Simulation summary

Calculations on CaLaBiFeO6 (space group Pc) with DFT-r2SCAN yield a Bi magnetic moment of -0.07 μ_B and a Fe magnetic moment of 3.74 μ_B.

With r2SCAN+rVV10, we obtain for Ba2RhIr (space group R3m) a Rh magnetic moment of 0.54 μ_B and an Ir magnetic moment of 0.49 μ_B.

With DFT-r2SCAN, we obtain for BaYCoMnO5 (space group Pm) a Co magnetic moment of -2.17 μ_B and a Mn magnetic moment of 3.39 μ_B.

With r2SCAN+U+rVV10, we obtain for FeRe2O8 (space group C2/m) a Fe magnetic moment of 3.47 μ_B.

Calculations on hollandite-type Mn₄AgO₈ with r2SCAN+U yield a Mn magnetic moment of 2.92 μ_B.

With DFT-r2SCAN, we obtain for MnSr₂O₃Cl (space group P4/nmm) a Mn magnetic moment of 3.26 μ_B.

With r2SCAN+U+rVV10, we obtain for oxovanadium(IV) hydroxide (space group C2/c) a V magnetic moment of 0.74 μ_B.

Calculations on Ni2GaO4 (space group Fd-3m) with DFT-r2SCAN yield a Ni magnetic moment of 1.33 μ_B and an O magnetic moment of 0.05 μ_B.

Calculations on PaOI₂ (space group R3m) with r2SCAN+rVV10 yield a Pa magnetic moment of 0.64 μ_B.

With DFT-r2SCAN, we obtain for Mn₃Sr₄Ge₃O₁₅ (space group P6₃/m) a Mn magnetic moment of 3.08 μ_B.

Calculations on NiBa₂P (space group Imm2) with r2SCAN+rVV10 yield a Ni magnetic moment of 0.09 μ_B.

Calculations on AgAl4Se7 (space group Pmn21) with r2SCAN+rVV10 yield an Ag magnetic moment of 0.05 μ_B.

Calculations on cementite-type tricobalt carbide with DFT-r2SCAN yield a C magnetic moment of -0.06 μ_B.

Calculations on Mn3Co4Si (space group I4/mmm) with DFT-r2SCAN yield a Co magnetic moment of 1.11 μ_B and a Si magnetic moment of -0.09 μ_B.

With r2SCAN+rVV10, we obtain for GdSbBr6 (space group C2) a Gd magnetic moment of 6.97 μ_B.

Calculations on Heusler MnPd₂Ge (space group Fm3̄m) with DFT-r2SCAN yield a Pd magnetic moment of 0.09 μ_B, a Mn magnetic moment of 4.11 μ_B and a Ge magnetic moment of -0.05 μ_B.

Calculations on Cu₃PdNi₄ (space group P2/c) with DFT-r2SCAN yield a Pd magnetic moment of 0.12 μ_B.

Calculations on Mn₇YO₁₂ (space group Im3̄) with DFT-r2SCAN yield an O magnetic moment of 0.04 μ_B.

Calculations on CoCdBaF₆ (space group P3̄1c) with r2SCAN+U yield a Co magnetic moment of 2.65 μ_B.

With DFT-r2SCAN, we obtain for Hf4FeIr3 (space group I4/mmm) a Hf magnetic moment of -0.08 μ_B and a Fe magnetic moment of 2.04 μ_B.

With r2SCAN+U+rVV10, we obtain for VLiI₄ (space group P1̄) a V magnetic moment of 2.05 μ_B.

Calculations on CuRhRuNb (space group Pmmm) with DFT-r2SCAN yield a Nb magnetic moment of -0.08 μ_B, a Ru magnetic moment of 0.36 μ_B, a Rh magnetic moment of 0.18 μ_B and a Cu magnetic moment of 0.07 μ_B.

Calculations on ULi₂Cl₆ (space group P3̄1c) with r2SCAN+rVV10 yield a U magnetic moment of 1.88 μ_B.

With r2SCAN+rVV10, we obtain for C₂₂H₁₈CoN₂O₁₀ (space group P1̄) a Co magnetic moment of 2.61 μ_B.

With r2SCAN+rVV10, we obtain for CrTeI (space group Pmmn) a Cr magnetic moment of 3.17 μ_B, a Te magnetic moment of -0.22 μ_B and an I magnetic moment of -0.05 μ_B.